DFT results

r2SCAN+rVV10 gives BaSrNiIr (R3m) an energy above hull of 13 meV/atom, a cohesive energy of 4.33 eV/atom, a states at Fermi level of 0.82 per eV per atom, an unenhanced Sommerfeld coefficient of 7.72 mJ/(mol K²) and a density of 6.23 g/cm³.
DFT (r2SCAN) predicts that C₃Cr₂Sm₂ (C2/m, monoclinic) has an energy above hull of 10 meV/atom.
DFT (r2SCAN) predicts that Ca₆Ge₂N (P2₁/c, monoclinic) has an energy above hull of 0.0 meV/atom, a cohesive energy of 3.57 eV/atom and a density of 2.83 g/cm³.
r2SCAN+rVV10 gives Ba2PtAl (R3m) an energy above hull of 50 meV/atom, a cohesive energy of 4.21 eV/atom, a states at Fermi level of 0.73 per eV per atom, an unenhanced Sommerfeld coefficient of 6.84 mJ/(mol K²) and a density of 5.53 g/cm³.